PBEsol run on tetragonal Cl4 F1 K2 Ti1 [P4/mmm, tetragonal] finished: volume = 25.3 Å³/atom
r2SCAN run on orthorhombic Al6 Ni1 Pt1 Ti4 [Imm2, orthorhombic], (001) biaxial strain, ε = +1% finished: volume = 15.2 Å³/atom
PET-OMat-S (machine-learned potential) run on orthorhombic Mo4 Nb2 W1 [Fmm2, orthorhombic], at 6 GPa finished: volume = 16.1 Å³/atom
r2SCAN run on rhombohedral Al4 As4 Bi3 In3 [R3m, rhombohedral], at 1 GPa finished: volume = 28.6 Å³/atom
rev-vdW-DF2 run on trigonal Ag1 F6 Ga1 Sn1 [P3, trigonal], (0001) biaxial strain, ε = -0.75% finished: volume = 13.6 Å³/atom
HSE06 run on tetragonal Al1 Pd4 Zn3 [I4/mmm, tetragonal] finished: volume = 14.2 Å³/atom
r²SCAN+rVV10 run on trigonal Mo1 Te4 V1 [P-3m1, trigonal], (0001) biaxial strain, ε = +2% finished: volume = 26.6 Å³/atom
rVV10+SOC run on trigonal Pb2 Sr1 Te3 [P-3m1, trigonal] finished: volume = 36.7 Å³/atom
PBEsol run on rhombohedral Co3 Ru2 Si10 [R-3m, rhombohedral], at 10 GPa finished: volume = 12.8 Å³/atom
r²SCAN+rVV10 run on orthorhombic Co5 Ni1 [Cmmm, orthorhombic] finished: volume = 10.6 Å³/atom
PBEsol run on In3B2Sb3P2 [C2/m] finished: volume = 20.7 Å³/atom
PBEsol run on tetragonal B1 Ge1 Li1 S4 [I-4, tetragonal] finished: volume = 18.7 Å³/atom